Calculated properties

rev-vdW-DF2 gives SiHI3 adsorbate on CoSi2(111), Si-terminated an I–Si bond length in the adsorbate of 2.46 Å and a Si–H bond length in the adsorbate of 1.49 Å.